magnesium titanium nitride MgTiN2 in R-3m, (10-10)-oriented surface, 4.3 Å thick by PBEsol → surface energy 2.92 J/m2